gas-phase reaction [Sc(iPr)3]2 → 2 Sc(iPr)3
functional: a collision-limit estimate on ωB97M-V//PBE0-D3(BJ)
remark: not checked against measurements
log₁₀ of the upper-bound high-pressure-limit rate coefficient in s⁻¹ at 200 °C: 0.3
log₁₀ of the upper-bound high-pressure-limit rate coefficient in s⁻¹ at 300 °C: 3.9
log₁₀ of the upper-bound high-pressure-limit rate coefficient in s⁻¹ at 400 °C: 6.5